* intermediate in the aqueous cleavage of the Ge-O bond of Ge(OH)3-OSiH3 (a cluster model of SiGe's oxide) by F⁻, 6 further explicit waters, etchant at 1 mol/L, associative path; at this point: adduct: ωB97M-V/SMD//B3LYP-D4 WBI(Ge–O_leaving) 0.54, partial charge on the central Ge from IAO population analysis 1.75 e, IAO atomic charge on the departing O atom -1.00 e, Ge–F Wiberg index for the newly created bond 0.48